Calculated properties

According to r2SCAN meta-GGA, ordered Cd0.6Mg0.4Te in I-4m2 has a density of 4.906 g cm⁻³, an average distance from each atom to its closest neighbor of 2.815 Å, an a-axis lattice constant of 4.619 Å, a unit cell dimension c of 32.49 Å and a mean distance between the magnesium site and the 4 closest atoms of 2.799 Å. According to TASK, Ti2S3Se in Pm (remark: doubtful: the gap is so narrow that the bands may be crossed or inverted) has a calculated E_gap of 0.13 eV. According to MACE-MPA-0 (machine-learned potential), V6RuMo in Amm2 has a compression modulus of 234 GPa. According to BLYP, Cd3Sn3BiAs2Sb3 in Cm has a N(E) within ~0.4 eV of EF of 0.181 states/eV per atom. At the DFT (PBEsol) level, MgZn2Te3 in Cmc21 shows a calculated E_gap of 1.65 eV. At the revTPSS level, RbTlSe in R3m (remark: doubtful: it includes the strain energy of another functional's geometry) shows a ΔHf of -0.72 eV/atom. According to HSE06 hybrid DFT, Cs2RhF5 in P4/mmm has an elastic stiffness constant C44 of 10.52 GPa, a max. Γ phonon freq. (computed cell) of 524.9 1/cm, a ν_VRH of 0.265, a vL (polycrystal) of 3.135 km s⁻¹, a transverse wave speed cT in a polycrystalline solid of 1.774 km s⁻¹ and a Debye temperature ΘD from the average sound velocity of 208.0 K. According to TM, PdIn2 in I4/mcm has a calculated E_gap of 0.00 eV. According to DFT (PBEsol), Ag2CuVTe4 in P-42m (remark: doubtful) has an average ε∞ of 10.40 and a directionally averaged long-wavelength refractive index of 3.225. According to DFT-LDA, FrYTe2 in P63/mmc has a compression modulus of 33 GPa. At the HSE06 hybrid DFT level, CuAlSnS4 in I-4 shows an atomic volume of 22.2 Å³/atom. At the TM level, GaAl3N4 in R-3m shows an atomic volume of 8.5 Å³/atom. At the DFT (PBEsol) level, Hf2W3CN4 in P3m1 shows a room-temperature resistivity of 43.1 uOhm cm. At the DFT-LDA level, Y4NS3 in Cmmm shows a ΔHf of -2.20 eV/atom. At the PET-OMAD-S (machine-learned potential) level, Al6NP4As in P3m1 shows an elastic stiffness constant C44 of 36.05 GPa, a ν_VRH of 0.323, a hardness (Vickers, empirical estimate) of 5.309 GPa, a vL (polycrystal) of 7.027 km s⁻¹, a transverse wave speed cT in a polycrystalline solid of 3.595 km s⁻¹ and a Debye temperature ΘD from the average sound velocity of 448.8 K. According to HSE06+D3, Sb2S2Se in R-3m (under biaxial strain of -1.5% in the (0001) plane) (remark: doubtful) has a strain-induced change in total energy of 4.151 meV atom⁻¹.